crystal, space group, case, method, remark, mean electron mass [m_e]
tricalcium tungstate, "R-3, rhombohedral", -, r²SCAN, -, 1.67
Ge1 O8 Si2 Sn1, "C2, monoclinic", "+1.6% [100] uniaxial strain, lateral dimensions fixed", PBE+D3(BJ), -, 0.57
GaAl7P8, Pm, -1% uniaxial strain along [010], GGA-PBEsol, -, 0.33
SnSi5Ge6, C2, +1% biaxial strain in the (010) plane, GGA-PBE, doubtful, 0.14